Computed values

Q: What does HSE06 on r2SCAN geometries give for a Zn atom (neighbours O at 2.03, 2.06, 2.10, 2.13 and 2.22 Å; H at 1.83 Å; nearest metal Ga at 2.86 Å; 1.83 Å from the defect) at interstitial H (charge 0; as H on metal; nearest metals Zn at 1.7 Å, Zn at 1.8 Å, Ga at 2.9 Å, Zn at 3.4 Å and Zn at 3.5 Å) in a-InGaZnO4 (cooling rate 3 K/ps) (remark: a learned potential made the glass; this form is never the stable one in HSE06)?
A: The s contribution to the local spin moment in the PAW sphere is -0.008 electrons, the p-orbital spin population in the atom's PAW sphere is -0.002 electrons and the d-projected spin population within the atomic PAW sphere is 0.052 electrons.